the CrCaO4(110) surface in I4_1/amd (13.0 Å thick) was studied in B3LYP (remark: doubtful), where its calculated Eg (direct) equals 3.816 eV.